Ga2BP3 (space group Cmc21) by DFT-LDA (remark: doubtful: it includes the strain energy of another functional's geometry) => excess enthalpy over a mechanical mixture of P63mc GaP and P63mc BP 80.78 meV/atom